Computed values

rutile SnO2 (space group P42/mnm), N_{O} center, 1/16 substitution
functional: PBE0@PBE
calculated max. energy gap near EF: 3.108 eV
calculated electronic gap between occupied and empty levels: 3.108 eV
total magnetization of the cell: 1 Bohr magnetons
max. atomic spin moment ms: 0.311 Bohr magnetons
experimental value: undoped SnO2 (rutile, P42/mnm): band gap 3.7 eV (0 K)